Computed values

Compound & Space group & Method & Remark & ΔH$_f$ [eV atom⁻¹] & measured \\
\hline
Pb7S4Se3 & R3m & PBEsol & - & -0.55 & - \\
Ta$_2$O$_5$ & I4/mmm, tetragonal & PBE & doubtful: it includes the strain energy of another functional's geometry & -2.69 & Ta2O5 (phase not stated): formation enthalpy -2100 kJ/mol (298 K) \\
Mn3Ag2Cu & P3m1 & PBE & doubtful & 0.30 & - \\
AuBiSSe & R3m & PBE & - & -0.08 & - \\